* MgZnO<sub>2</sub> in space group Pmc2₁ with 3.12% Al substitution on the Zn sublattice, 6.6×10²⁰ cm⁻³, ordered alloy, periodic array of neutral dopants, at the undoped r2SCAN lattice, site symmetry m: r²SCAN (remark: not checked against measurements) average first-shell distance around aluminum 1.794 Å, smallest interatomic separation between Al and its nearest neighbors (NN) 1.790 Å, largest first-shell Al–neighbor separation 1.797 Å, displacement of the Al atom from its ideal lattice site 0.00 Å, mean undoped-host bond length at the substitution site 1.982 Å